[HSE06 on r²SCAN geometries] amorphous Ga-Zn oxide (Ga:Zn = 5:1), Ga atom (bonded to 4 O; 3.03 Å from the defect) at interstitial H (charge -1; as a hydroxyl; nearest metals Ga at 2.4 Å, Ga at 2.6 Å, Zn at 2.7 Å, Ga at 3.0 Å and Ga at 3.2 Å) (remark: such values missed their lab check; a learned potential made the glass; metals trap two of the electrons; includes a lasting rearrangement of the glass): ⁷¹Ga quadrupole coupling constant (C_Q) = -23.5 MHz